thortveitite-type scandium pyrogermanate (C2/m, No. 12), mobile electrons
functional: r²SCAN + SOC
thermopower at 900 K for a doping level of 1e+18 cm⁻³: -786 μV K⁻¹
thermopower at 900 K for a doping level of 1e+19 cm⁻³: -587 μV K⁻¹
thermopower at 900 K for a doping level of 1e+20 cm⁻³: -390 μV K⁻¹
thermopower at 900 K for a doping level of 1e+21 cm⁻³: -202 μV K⁻¹